| formula | system | method | remark | thermodynamic threshold energy at 0 K [eV] |
|---|---|---|---|---|
| gas-phase DEA reaction GeH2(CO) + e⁻ → GeH(CO)⁻ + H | - | CCSD(T)//ωB97X-D3(BJ) | not checked against measurements | 1.36 |
| gas-phase dissociative electron attachment e⁻ + Ga(OEt)2 → Ga(OEt) + OEt⁻ | - | ωB97M-V//ωB97X-D3(BJ) | not checked against measurements | -0.16 |
| F⁺ fragment ion production via e⁻ + TiOF2 → TiOF + F⁺ + 2e⁻ in the gas phase | - | ωB97M-V//ωB97X-D3(BJ) | not checked against measurements | 23.62 |
| reaction GaBr2I(g) + e⁻ → GaBr2⁺(g) + I(g) + 2e⁻ | - | CCSD(T)//ωB97X-D3(BJ) | not checked against measurements | 10.64 |
| gas-phase dissociative electron attachment e⁻ + Nb(NtBu)Br → NbBr + NtBu⁻ | - | B2GP-PLYP-D3(BJ)//ωB97X-D3(BJ) | not checked against measurements | 5.57 |
| the gas-phase dissociative ionization e⁻ + BMe2(NEt2) → BMe(NEt2) + CH3⁺ + 2 e⁻ | - | B2GP-PLYP-D3(BJ)//ωB97X-D3(BJ) | not checked against measurements | 14.04 |
| dissociation of an isolated TiCl2(NH2) molecule into TiCl(NH2) and Cl⁻ upon capture of a free electron | - | CCSD(T)//ωB97X-D3(BJ) | not checked against measurements | 1.43 |
| dissociation of an isolated SnH(SiH3) molecule into Sn(SiH3) and H⁻ upon capture of a free electron | - | B2GP-PLYP-D3(BJ)//ωB97X-D3(BJ) | not checked against measurements | 1.96 |
| reaction BiBr(g) + e⁻ → Bi⁺(g) + Br⁻(g) + e⁻ | - | PBE0-D3(BJ)//ωB97X-D3(BJ) | not checked against measurements; an atom's spin-orbit lowering may be too small | 6.82 |
| gas-phase dissociative ionization e⁻ + SnH(NMe2) → SnH⁺ + NMe2 + 2 e⁻ | - | CCSD(T)//ωB97X-D3(BJ) | not checked against measurements | 10.09 |
| gas-phase dissociative electron capture by [HfCl4(py)] producing [HfCl4]⁻ and neutral pyridine | py: pyridine | ωB97M-V//ωB97X-D3(BJ) | not checked against measurements | -0.15 |
| gas-phase dissociative ionization e⁻ + AlCl(NMe2) → Al(NMe2)⁺ + Cl + 2 e⁻ | - | r2SCAN-D4//ωB97X-D3(BJ) | not checked against measurements | 11.33 |
| the gas-phase dissociative electron attachment e⁻ + TaCl5(NCMe) → TaCl5⁻ + MeCN | NCMe: acetonitrile | r2SCAN-D4//ωB97X-D3(BJ) | not checked against measurements | -1.50 |
| gas-phase dissociative ionization e⁻ + SnCl3(OEt) → SnCl2(OEt)⁺ + Cl + 2 e⁻ | - | ωB97M-V//ωB97X-D3(BJ) | not checked against measurements | 11.81 |
| dissociation of an isolated MoSCl3 molecule into MoSCl2 and Cl⁻ upon capture of a free electron | - | ωB97M-V//ωB97X-D3(BJ) | not checked against measurements | -0.31 |
| H⁺ fragment ion production via e⁻ + SiHClBrI → SiClBrI + H⁺ + 2e⁻ in the gas phase | - | B2GP-PLYP-D3(BJ)//ωB97X-D3(BJ) | not checked against measurements | 17.18 |